First-principles data

bare (010) face of beta-Ga2O3, surface O atom (bonded to 2 Ga, and to Ga of the adsorbate; 0.3 Å above the adsorbate-free surface's top heavy atom) beside reacted GaMe3 (split into C2H6Ga (on O) and CH3 (on Ga)), adsorption density 0.73 nm⁻² | r²SCAN+rVV10 (remark: the surface is metastable, as it has a lower form; other products may be lower) | O-Ga bond length (min): 1.84 Å | distance from O to its farthest bonded Ga neighbor: 1.88 Å | interatomic distance of the O-Ga bond (substrate to adsorbate): 2.00 Å